{"compound": "ScAgGe", "space_group": "P-62m", "method": "r2SCAN", "plasma energy [eV]": 1.34, "rms Fermi velocity ⟨v_F²⟩^(1/2) [×10⁵ m/s]": 2.96, "λ × ρ0 [×10⁻¹⁶ Ω m²]": 90.3, "minimum plasma energy ħω_p [eV]": 0.95, "maximum plasma frequency [eV]": 1.89, "figure of merit ρλ along the optimal transport axis [×10⁻¹⁶ Ω m²]": 48.1}
{"compound": "Ca2Ir2Al", "space_group": "C2/c", "method": "r2SCAN", "plasma energy [eV]": 2.72, "rms Fermi velocity ⟨v_F²⟩^(1/2) [×10⁵ m/s]": 3.61, "λ × ρ0 [×10⁻¹⁶ Ω m²]": 25.5, "minimum plasma energy ħω_p [eV]": 2.46, "maximum plasma frequency [eV]": 2.98, "figure of merit ρλ along the optimal transport axis [×10⁻¹⁶ Ω m²]": 23.3}
{"compound": "ScHfFeCo", "space_group": "P4mm", "method": "r2SCAN", "plasma energy [eV]": 3.51, "rms Fermi velocity ⟨v_F²⟩^(1/2) [×10⁵ m/s]": 5.55, "λ × ρ0 [×10⁻¹⁶ Ω m²]": 22.7, "minimum plasma energy ħω_p [eV]": 3.36, "maximum plasma frequency [eV]": 3.58, "figure of merit ρλ along the optimal transport axis [×10⁻¹⁶ Ω m²]": 21.5}
{"compound": "HfRh6Al5", "space_group": "Cmmm", "method": "r2SCAN", "plasma energy [eV]": 3.80, "rms Fermi velocity ⟨v_F²⟩^(1/2) [×10⁵ m/s]": 5.07, "λ × ρ0 [×10⁻¹⁶ Ω m²]": 18.6, "minimum plasma energy ħω_p [eV]": 3.02, "maximum plasma frequency [eV]": 4.70, "figure of merit ρλ along the optimal transport axis [×10⁻¹⁶ Ω m²]": 10.9}
{"compound": "Sc2Zr3Ni2", "space_group": "C2/m", "method": "r2SCAN", "plasma energy [eV]": 2.63, "rms Fermi velocity ⟨v_F²⟩^(1/2) [×10⁵ m/s]": 2.24, "λ × ρ0 [×10⁻¹⁶ Ω m²]": 17.7, "minimum plasma energy ħω_p [eV]": 2.09, "maximum plasma frequency [eV]": 2.91, "figure of merit ρλ along the optimal transport axis [×10⁻¹⁶ Ω m²]": 14.7}
{"compound": "ScNi15Al4", "space_group": "P4/mmm", "method": "r2SCAN", "plasma energy [eV]": 3.32, "rms Fermi velocity ⟨v_F²⟩^(1/2) [×10⁵ m/s]": 2.97, "λ × ρ0 [×10⁻¹⁶ Ω m²]": 15.5, "minimum plasma energy ħω_p [eV]": 2.51, "maximum plasma frequency [eV]": 3.66, "figure of merit ρλ along the optimal transport axis [×10⁻¹⁶ Ω m²]": 12.9}
{"compound": "ScTi3Rh4", "space_group": "P4/mmm", "method": "r2SCAN", "plasma energy [eV]": 4.92, "rms Fermi velocity ⟨v_F²⟩^(1/2) [×10⁵ m/s]": 3.84, "λ × ρ0 [×10⁻¹⁶ Ω m²]": 8.37, "minimum plasma energy ħω_p [eV]": 4.23, "maximum plasma frequency [eV]": 6.08, "figure of merit ρλ along the optimal transport axis [×10⁻¹⁶ Ω m²]": 5.44}
{"compound": "ZrPt", "space_group": "Cmcm", "method": "r2SCAN", "plasma energy [eV]": 3.90, "rms Fermi velocity ⟨v_F²⟩^(1/2) [×10⁵ m/s]": 5.39, "λ × ρ0 [×10⁻¹⁶ Ω m²]": 18.2, "minimum plasma energy ħω_p [eV]": 3.35, "maximum plasma frequency [eV]": 4.66, "figure of merit ρλ along the optimal transport axis [×10⁻¹⁶ Ω m²]": 12.9}